First-principles data

According to DFT-PBEsol, the (001) MgTbNi surface [Cmcm] (thickness t = 7.9 Å) has a magnetization M of 2.02 μB/atom.
At the DFT-HSE06 level, Li₂UBr₆ [C2/m] shows a magnetization M of 0.22 μB/atom.
According to DFT-HSE06, VPtPd6 [P4/mmm] has a magnetization M of 0.14 μB/atom.
According to DFT-PBEsol, the (100) Ba₂UCuO₆ surface [I4/m] (thickness t = 8.5 Å) has a magnetization M of 0.10 μB/atom.
According to DFT-HSE06, the (100) Co₃Pt₃Ni₂ surface [Immm] (thickness t = 9.1 Å) has a magnetization M of 1.15 μB/atom.
According to DFT (LDA), the (110) Co₂Pt₂NiAl surface [P4mm] (thickness t = 5.7 Å) has a magnetization M of 0.64 μB/atom.
At the DFT-PBEsol level, Ti₂Co₆B [Fm3̄m] shows a magnetization M of 0.08 μB/atom.
At the DFT-HSE06 level, the (010) MnPt₂Zn₈ surface [Immm] (thickness t = 10.5 Å) (remark: not the ground state) shows a magnetization M of 0.39 μB/atom.
According to BEEF-vdW, the (110) Ru₃CoNiAl₅ surface [P4mm] (thickness t = 4.2 Å) has a magnetization M of 0.16 μB/atom.
At the DFT (LDA) level, CeTiGe [P4/nmm] shows a magnetization M of 0.00 μB/atom.
According to rVV10, a (110) film of CeAl (about 9 Å thick) has a magnetization M of 0.50 μB/atom.
According to DFT-HSE06, the (112̄0) RuCo₃ surface [P6̄m2] (thickness t = 5.1 Å) has a magnetization M of 1.90 μB/atom.
According to DFT-HSE06, the (112̄0) Co₃NiCu₂ surface [P6̄m2] (thickness t = 7.4 Å) has a magnetization M of 1.08 μB/atom.
At the r2SCAN+D3(BJ) level, ErSeI [Pmmn] (remark: not the ground state) shows a magnetization M of 1.00 μB/atom.
At the DFT-r2SCAN level, TiTa₂Te₄ [C2/m] shows a magnetization M of 0.20 μB/atom.
According to rMS-RPBEl, Fe2Al [I4/mmm] has a magnetization M of 1.57 μB/atom.
At the PBEsol+SOC level, HfIrCoIn [F4̄3m] shows a magnetization M of 0.25 μB/atom.
According to DFT-PBEsol, RbHoS₂ [R3̄m] (remark: not the ground state) has a magnetization M of 1.00 μB/atom.
According to DFT (LDA), the (100) MoMn₂B₄ surface [Immm] (thickness t = 4.5 Å) has a magnetization M of 0.59 μB/atom.
At the DFT-HSE06 level, the (112̄0) TiCoAl₂ surface [R3̄m] (thickness t = 4.1 Å) shows a magnetization M of 0.79 μB/atom.
According to rVV10, FeRu₂Ni₂Cu [C2] (remark: not the ground state) has a magnetization M of 0.25 μB/atom.
According to DFT-HSE06, the (101) CoPd₄Al₅ surface [P4/mmm] (thickness t = 8.7 Å) has a magnetization M of 0.10 μB/atom.
At the HSE06+D3(BJ) level, a sheet of RuI3 [P-31m] (2 layers) shows a magnetization M of 0.25 μB/atom.
At the DFT-r2SCAN level, the (110) TaFe surface [Pm3̄m] (thickness t = 6.4 Å) shows a magnetization M of 0.33 μB/atom.